{"formula": "Ga₄AlAs₂Sb₃", "sg": "Imm2", "case": "(100) biaxial strain, ε = -2%", "xc": "PBEsol", "volume [Å³/atom]": 25}